The (110) surface of Fe2Al [I4/mmm] (10.1 Å film) was studied in DFT-r2SCAN, where its avg. NN distance r$_{NN}$ equals 2.472 angstrom, its slab thickness d between the centres of the outermost atoms equals 8.753 angstrom and its smallest interatomic separation equals 2.424 angstrom.
Within DFT-PBEsol, hexagonal Hf$_{4}$InMgN$_{2}$ [P$\bar{6}$m2, no. 187] is found to have a calculated VBM–CBM gap of 0.0 eV.
The (110) surface of Y2PtIn [P4/mmm] (10.0 Å film) was studied in rMS-RPBEl (remark: doubtful: it includes the strain energy of another functional's geometry), where its γ$_{surf}$ equals 0.9 J/m².
Within r2SCAN+D3(BJ)+SOC, monoclinic PtSe$_{3}$TeV [Pm, no. 6] is found to have a near-Fermi-level density of states (DOS, window half-width ≈ 0.2 eV) of 0.135 states/eV per atom, a maximum spin magnetic moment on a single atom of 1.377 μ_B and a max. abs. orbital moment on a single atom of 0.010 μ_B.
Within r2SCAN+D3(BJ), a Ga-for-B substitution (Ga$_{B}$) in a sheet of AgBSe$_{2}$ (1 in 8) (remark: doubtful) is found to have an EA of 3.8 eV.
orthorhombic B$_{4}$Co$_{3}$Fe$_{4}$Ni [Amm2, no. 38] was studied in DFT-PBEsol, where its a equals 6.978 angstrom, its lattice parameter b equals 4.158 angstrom and its c lattice constant equals 7.028 angstrom.
Within HSE12, orthorhombic O$_{4}$Sc$_{2}$Y [Cmcm, no. 63] is found to have a near-Fermi-level density of states (DOS, window half-width ≈ 0.4 eV) of 0.104 states/eV per atom.
Within DFT-HSE06, a (10$\bar{1}$0)-oriented surface of hexagonal Fe$_{6}$Ge$_{2}$P [P$\bar{6}$2m, no. 189] (21.8 Å film) is found to have an electron work function of 4.5 eV.